Simulation summary

Compound  Space group  Case  Theory  Remark  Surface energy [J/m²]
Sr₆AlSb₂(101̄0) slab  No. 189  22.4 Å film  r2SCAN meta-GGA  doubtful: it includes the strain energy of another functional's geometry  0.38